| crystal | case | theory | Mo-O Wiberg bond order (bond to the leaving group) | intrinsic atomic orbital charge on the central Mo [e] | intrinsic atomic orbital charge on the leaving O [e] |
|---|---|---|---|---|---|
| third intermediate (INT3) in the aqueous cleavage of the Mo-O bond of MoO2(OH)-OMoO2OH, a cluster model of MoO3, by the HF2⁻ anion | 4 further explicit waters, etchant at 1 mol/L, a path on which the metal first binds the new group; at this point: with the bond whole and a new group other than water on the metal | ωB97M-V/SMD//B3LYP-D4 | 0.21 | 1.96 | -0.84 |